{"compound": "Ta2MoWS8", "space_group": "Pmm2", "method": "r2SCAN+D3(BJ)", "bulk modulus [GPa]": 58}
{"compound": "CdHgZn₂S₃Se", "space_group": "Cm, no. 8", "method": "r2SCAN", "hole mass (harmonic mean over directions) [m_e]": 0.319, "shear modulus (Hill average) [GPa]": 22.27, "Young's modulus (Hill average) [GPa]": 59.93, "energy of mixing from Hg2Zn2S3Se and Cd2Zn2S3Se in the Cm structure [meV/atom]": -1.953, "Poisson's ratio (Hill average)": 0.345, "longitudinal speed of sound in a polycrystal [km/s]": 4.136}
{"compound": "WO₃ (tungsten trioxide)", "space_group": "P6₃/mcm, no. 193", "system": "point defect N(O) (next to 1 W), 1 in every 18 substituted", "measured": "undoped WO3 (P21/c): band gap 2.6 eV", "method": "r2SCAN+rVV10", "theoretical widest gap near the Fermi level [eV]": 0.496, "theoretical gap between filled and empty levels [eV]": 0.496}
{"compound": "Al₂Ga₄P₅As", "space_group": "P1, no. 1", "method": "HSE06", "density [g/cm³]": 3.736, "mean distance to the nearest neighbour [Å]": 2.373, "lattice constant a [Å]": 5.505, "lattice constant b [Å]": 6.739, "lattice constant c [Å]": 7.783, "mean distance from Ga to its 4 nearest neighbours [Å]": 2.382}
{"compound": "Sr₂NF (strontium nitride fluoride)", "space_group": "Fd-3m, no. 227", "system": "(001)-oriented surface, d_slab = 7.9 Å", "method": "HSE06", "ionization potential [eV]": 2.91}
{"compound": "Y₄N₂STe₂", "space_group": "C2/m, no. 12", "system": "(110)-oriented surface, d_slab = 11.1 Å", "method": "HSEsol+SOC", "remark": "doubtful: it includes the strain energy of another functional's geometry", "surface energy [J/m2]": 0.81}
{"compound": "FeCoPt", "space_group": "Imm2, no. 44", "system": "(100)-oriented surface, d_slab = 3.9 Å", "method": "r2SCAN", "magnetic moment [μB/atom]": 1.89}
{"compound": "LiTaRuSi", "space_group": "F-43m, no. 216", "system": "(110)-oriented surface, d_slab = 19.1 Å", "method": "HSE06", "theoretical band gap [eV]": 0.00}
{"compound": "AgInSn", "space_group": "F-43m, no. 216", "system": "(110)-oriented surface, d_slab = 7.0 Å", "method": "HSE06", "work function [eV]": 4.25}
{"compound": "β′-molybdenum trioxide", "system": "point defect Sn(Mo) (site 1 of 2), 1 in every 8 substituted", "measured": "undoped MoO3 (α, orthorhombic): band gap 3.0 eV (bulk, approximate value)", "method": "DD-RSH-CAM", "theoretical widest gap near the Fermi level [eV]": 2.178, "theoretical gap between filled and empty levels [eV]": 0.000}
{"compound": "Li₂OsCl₆", "space_group": "R-3, no. 148", "system": "freestanding sheet, 1 monolayer", "method": "r2SCAN+SOC", "largest spin moment on one atom [μB]": 1.420, "largest orbital moment on one atom, in size [μB]": 0.476}
{"compound": "Pt₅SnSb", "space_group": "P4/mmm, no. 123", "system": "point defect Si(Sb), 1 in every 4 substituted", "method": "HISS", "density of states within about 0.4 eV of the Fermi level [states/eV per atom]": 0.248}
{"compound": "Ca₆PdSb₂", "space_group": "P-62m, no. 189", "system": "point defect As(Sb), 1 in every 6 substituted", "method": "PBEsol", "substitution energy [eV]": -0.12}
{"compound": "Ir₂NiO₆", "space_group": "P4₂/mnm, no. 136", "system": "(100)-oriented surface, d_slab = 6.6 Å", "method": "r2SCAN", "mean distance to the nearest neighbour [Å]": 1.907, "distance between the film's outermost nuclei [Å]": 6.380, "shortest distance between two atoms [Å]": 1.854}
{"compound": "Mg₄IrCu₃", "space_group": "P4/mmm, no. 123", "system": "neutral point defect Cu(Ir), supercell size: 32 atoms", "method": "HSE06", "density of states within about 0.4 eV of the Fermi level [states/eV per atom]": 0.284}
{"compound": "La₂Pt₃Zn₄In", "space_group": "P-4m2, no. 115", "system": "neutral point defect In(La), 30-atom supercell, referenced to the pure elements", "method": "PBEsol", "formation energy [eV]": 2.21}